First-principles data

NiTaTe2 in Pmna / DFT-r2SCAN / E_form: -0.4 eV per atom
Fe3O5 in P-1 / r2SCAN+U / theoretical density: 5.10 g cm⁻³ / ΔE vs. competing phases: 114 meV atom⁻¹ / DOS at the Fermi level: 0.05 per eV per atom
RhSCl in P-3m1 / DFT-HSE06 / calculated minimum direct band gap: 2.55 eV
Ta5BAs3 in P63/mcm / DFT-PBE / K0: 190 GPa
Li2CdO2 in Fdd2 / DFT-HSE06 / volume: 11 Å^3/atom
Ce2RuIr3 in R-3m, spin-restricted / DFT-r2SCAN / volume: 18 Å^3/atom
GdUIr4 in F-43m / DFT-r2SCAN / volume: 18 Å^3/atom
LaIr2AlSi in P4/nmm / DFT-PBE / magnetic moment per atom: 0.0 μB per atom
Tl2PdSe2 in Pbam / r2SCAN+rVV10 / K0: 44 GPa
RbNaSi2H6 in Cm / DFT-r2SCAN / volume: 16 Å^3/atom
ScZrP in Pnma / DFT-r2SCAN / magnetic moment per atom: 0.0 μB per atom
Mn2O(BO3) in P21/c / r2SCAN+U / volume: 10 Å^3/atom
TlPb2Br5 in I4/mcm / r2SCAN+rVV10 / E_form: -1.0 eV per atom
Sr2HfO4 in Cmce / DFT-r2SCAN / E_form: -3.4 eV per atom
Rb3Mg2HgBi3 in Cmme / r2SCAN+rVV10 / E_form: -0.5 eV per atom
Rb2Cr3F9 in P1 / r2SCAN+U (remark: the magnetic order is undecided) / largest site-resolved magnetic moment: 3.06 μ_B / magnetization: 0.62 T / energy advantage of parallel spin alignment over the best alternative arrangement: 1 meV per magnetic atom
Ra2YInO5 in P21/m / DFT-r2SCAN / theoretical density: 7.27 g cm⁻³ / ΔE vs. competing phases: 14 meV atom⁻¹ / cohesive energy: 5.39 eV per atom
GdTe2 in P4/nmm / DFT-r2SCAN / volume: 30 Å^3/atom
KPO3 in Cmc21 / r2SCAN+rVV10 / E_form: -2.5 eV per atom [expt.: KPO3 (monoclinic, P21/c): formation enthalpy = -1246 kJ/mol]
Rh4Sn3Sb6Se3 in R3 / r2SCAN+rVV10 / theoretical density: 7.58 g cm⁻³ / ΔE vs. competing phases: 110 meV atom⁻¹ / cohesive energy: 4.08 eV per atom
KCaAu2P2 in P-3m1 / DFT-r2SCAN / magnetic moment per atom: 0.0 μB per atom
MoBr3 in C2/m / DFT-HSE06 / calculated minimum direct band gap: 2.90 eV
K2PdBi2 in Cmmm / DFT-r2SCAN / E_form: -0.4 eV per atom
RbGd2AsS2 in P63/mmc / DFT-PBE / largest site-resolved magnetic moment: 6.89 μ_B / magnetization: 0.00 T / energy advantage of parallel spin alignment over the best alternative arrangement: -4.2 meV per magnetic atom